Computed values

AuMnSn [F-43m], neutral Sn vacancy, 24-atom cell, from the pure elements
functional: r2SCAN meta-GGA
defect formation enthalpy ΔHf: 2.3 eV

W3Mo2Si10 [C2/m]
functional: r2SCAN meta-GGA
remark: doubtful: it includes the strain energy of another functional's geometry
enthalpy of formation: -0.4 eV atom⁻¹

Fe₃Co [Cmmm, no. 65], (0 1 0) face, film thickness 5.9 Å
functional: EAM (force field)
E_surf: 1.6 J/m^2

InGaSe2 [Pm]
functional: DFT (PBE)
calculated band gap: 0.4 eV